Calculated properties

| crystal | space group | functional | result |
|---|---|---|---|
| MgMn6Si6 | P6/mmm | r²SCAN | V_zz(Mg) -0.60 ×10²¹ V/m²; quadrupole asymmetry parameter for magnesium 0.00; size of the Mg NMR quadrupolar coupling C_Q 2.89 MHz; highest-frequency Mg NQR line 0.867 MHz; V_zz(Mn) -6.68 ×10²¹ V/m²; quadrupole asymmetry parameter for manganese 0.64 |
| cesium lithium bismuth iodide (CsLi2BiI6) | R-3 | r²SCAN+rVV10 shifted to the HSE06 gap | n_∞ 2.07; optical permittivity ε_opt 4.27; n(589 nm) 2.20; static electronic birefringence 0.059; birefringence Δn at 589 nm 0.086; V-number 10 |
| plutonium hafnium oxide (Pu3HfO7) | Cmcm | r²SCAN+U | E_form -3.7 eV atom⁻¹ |
| Zr2Ti3Ga4 intermetallic | P21/c | r²SCAN | Zr 4d projected DOS at the Fermi level (states/eV per Zr atom) 0.80; Ti 3d projected DOS at the Fermi level (states/eV per Ti atom) 0.94; Ga 4s projected DOS at the Fermi level (states/eV per Ga atom) 0.009; Ga 4p projected DOS at the Fermi level (states/eV per Ga atom) 0.15 |